First-principles data

Within PBEsol, scheelite-type CaMoO4 (space group I41/a) is found to have a shear modulus (Hill average) of 36.53 GPa, a Young's modulus (Hill average) of 95.44 GPa, an elastic constant C11 of 144.5 GPa, an elastic constant C12 of 65.41 GPa, an elastic constant C13 of 49.21 GPa and an elastic constant C33 of 126.8 GPa. In the lab, it shows a shear modulus of 40 GPa, a Young's modulus of 103 GPa, a C11 of 144 GPa (single crystal, 293 K), a C12 of 66.4 GPa (tetragonal, single crystal, 298 K), a C13 of 46.6 GPa (tetragonal, single crystal, 298 K) and a C33 of 126 GPa (single crystal, 293 K).
GaBAs2 (space group P-4m2) (-2.4% uniaxial strain along [110]) was studied in LDA, where its volume equals 17.3 Å³ per atom.